Task: estimate the PET-OMAD-S (machine-learned potential) result for a Br_Se center (site 2 of 4) in tantalum selenide (Ta7Se12) in C2/m (1 out of 24) (remark: doubtful: it includes the strain energy of another functional's geometry).
Answer: energy of substitution 0.72 eV

Q: What does PBEsol give for a Ni_Co center in HoCoIn5 intermetallic in P4/mmm (1 out of 4) (remark: doubtful)?
A: The energy of substitution is -0.40 eV.

Task: estimate the PBEsol result for a Pt_Cu center in CoCuAl intermetallic in F-43m (1 out of 8) (remark: doubtful).
Answer: energy of substitution -1.14 eV

Task: estimate the PBEsol result for Cr substituting for Ti in geikielite (MgTiO3) in R-3 (1 in 8).
Answer: energy of substitution 4.23 eV

Q: What does r2SCAN+D3(BJ) give for an Au_Pt center (site 1 of 2) in D024 TiPt3 in P63/mmc (1 out of 24) (remark: doubtful: it includes the strain energy of another functional's geometry)?
A: The energy of substitution is 0.99 eV.

Task: estimate the r²SCAN result for W substituting for Hf in Sc3HfPd4 in R-3m (1 in 4) (remark: doubtful).
Answer: energy of substitution 2.99 eV

Q: What does SevenNet-0 (machine-learned potential) give for an In_Al center in L21 TiCu2Al (1 out of 8)?
A: The energy of substitution is 0.58 eV.

Task: estimate the HSE06 result for a Sn_Ge center in MgAg2GeS4 in I-4 (1 out of 5) (remark: doubtful: it includes the strain energy of another functional's geometry).
Answer: energy of substitution -0.01 eV

Task: estimate the r²SCAN result for a Zr_Ta center in TaVAl6 intermetallic in P4/mmm (1 out of 4).
Answer: energy of substitution -0.35 eV

Task: estimate the SevenNet-l3i5 (machine-learned potential) result for a S_O center (2-fold site) in cadmium platinum rhodium oxide (CdPtRh2O6) in Cmmm (1 out of 24).
Answer: energy of substitution 2.10 eV

Q: What does LDA give for a Ca_Li center in lithium titanium iridium silicide (LiTiIrSi) in F-43m (1 out of 16) (remark: doubtful: it includes the strain energy of another functional's geometry)?
A: The energy of substitution is 2.62 eV.

Task: estimate the PBEsol result for a Ga_Sn center in Cu2CdSnS2Se2 in C2 (1 out of 4).
Answer: energy of substitution -0.55 eV

Q: What does r²SCAN give for a Hg_Ga center (5-fold site) in Ca2CuGa3Al4 intermetallic in C222 (1 out of 9)?
A: The energy of substitution is 0.15 eV.

Task: estimate the MACE-MPA-0 (machine-learned potential) result for a Co_Ir center (next to 6 Ga and 7 Ir) in Ir2Ga intermetallic in P2/m (1 out of 16).
Answer: energy of substitution 0.27 eV

Q: What does HSE06 give for S substituting for O in BiGaO3 in R-3 (1 in 24) (remark: doubtful: it relaxed to a cell whose proportions differ from the given one's by over 8%)?
A: The energy of substitution is 2.07 eV.

Q: What does r²SCAN give for Ti substituting for Gd in GdVO4 in I41/amd (1 in 6)?
A: The energy of substitution is 3.70 eV.

Task: estimate the PBEsol result for a Sn_Zn center in monoclinic zinc tungstate (1 out of 4).
Answer: energy of substitution 1.33 eV

Q: What does PBEsol give for a Cu_Pt center in Y4PtAl3 intermetallic in Pmm2 (1 out of 4)?
A: The energy of substitution is 2.11 eV.

Q: What does PBEsol give for a Mg_Fe center in Heusler FeCo2Ge in Fm-3m (1 out of 8)?
A: The energy of substitution is -0.31 eV.

Q: What does r²SCAN give for Mg substituting for In (site 1 of 2) in MnPt12In3 in P4/mmm (1 in 6)?
A: The energy of substitution is -0.76 eV.

Q: What does HSE06 give for Mg substituting for Zn (next to 4 Sc, 3 Zn and 4 Zr) in Sc2Zr3Zn2 in R3m (1 in 8)?
A: The energy of substitution is 0.73 eV.

Task: estimate the HSE06 result for a Cu_Ir center in MgTaIrZn intermetallic in F-43m (1 out of 8) (remark: doubtful: it includes the strain energy of another functional's geometry).
Answer: energy of substitution 2.91 eV

Task: estimate the vdW-DF-C09 result for a Ti_Cu center in triclinic copper tungstate (1 out of 4) (remark: not the ground state; doubtful: it includes the strain energy of another functional's geometry).
Answer: energy of substitution -8.17 eV

Task: estimate the PBEsol result for a Zn_Ga center (site 3 of 3) in Y2PdCu3Ga4 intermetallic in C222 (1 out of 12).
Answer: energy of substitution 0.67 eV